Computed values

* Pd5PtAg2 (P2/m, monoclinic): DFT (PBEsol) DOS within ~0.2 eV of EF 1.434 states/eV per atom
* Mg4Hg2Se2TeS3 (C2, monoclinic): SevenNet-0 (machine-learned potential) (remark: without LO-TO splitting) highest optical phonon frequency at Γ 299 cm-1
* Hf2Zr3Rh (R-3m, rhombohedral), at the lattice parameters of Hf2Ti3Rh: DFT (r2SCAN) e-ph resistivity at 300 K (I ∥ ab) 77.19 micro-ohm cm, phonon-limited resistivity along the c axis at 300 K 53.19 micro-ohm cm, total EPC strength λ 0.750, mean free path le of conduction electrons at 300 K 2.344 nm
* LiCu2SbS4 (I-4, tetragonal): DFT (r2SCAN) V/N 19.9 Å^3/atom
* AgAu (P4/nmm): AM05 DOS within ~0.2 eV of EF 0.291 states/eV per atom
* TlAsF6 (R-3, rhombohedral), under biaxial strain of -1.5% in the (11-20) plane: DFT (PBEsol) V/N 15.4 Å^3/atom
* LaTeCl (P63mc, hexagonal): PET-OMAD-S+D3(BJ) (machine-learned potential) lowest optical-branch frequency at the BZ center (negative for an imaginary mode) 59.06 cm-1, κl,avg (300 K) 1.951 W/mK, κL (⊥ c, 300 K) 2.012 W/mK, c-axis component of the lattice thermal conductivity tensor at 300 K 1.828 W/mK, orientation-averaged phonon thermal conductivity at 300 K for isotopically pure material 1.968 W/mK
* AlNbO4 (F-43m, cubic): AM05 electron effective mass 2.34 m0
* Mg2ZnN2 (I4/mmm, tetragonal), at 8 GPa: DFT (PBEsol) calculated band gap 0.18 eV
* TaNb2Co6Cu3 (Immm, orthorhombic): DFT (PBEsol) incompressibility 236 GPa
* In2Al5As4P3 (R3m), -0.5% biaxial strain in the (0001) plane: DFT (r2SCAN) out-of-plane strain ε⊥ for the (0001) orientation 0.259 %
* Cu2SiS2Te (Imm2, orthorhombic): DFT (r2SCAN) V/N 20.1 Å^3/atom